First-principles data

Calculations on Cd2OS (Cm) with r2SCAN shifted to the HSE06 gap yield a static index of refraction (electronic only) of 2.35, an ε∞ of 5.53, a n(589 nm) of 2.42, a static electronic birefringence of 0.027, a birefringence Δn at 589 nm of 0.178 and a direct optical absorption onset E_onset at 1 μm⁻¹ of 1.26 eV. Calculations on Sc2Mg2PtAuZn2 (P-4m2) with DFT-r2SCAN yield a Mg quadrupolar coupling magnitude of 0.844 MHz and a highest nuclear quadrupole resonance frequency of magnesium of 0.228 MHz.